Computed values

Rb2NaRhF6 (No. 225)
functional: r2SCAN
net spin moment: 0.00 Bohr magnetons per atom

Cs2LiV3F12 (No. 166)
functional: r2SCAN+U
remark: the magnetic order is undecided
site magnetic moment (max.): 1.51 μ_B
saturation magnetization: 0.25 T
min(E_non-FM) − EFM: 0.0 meV per magnetic atom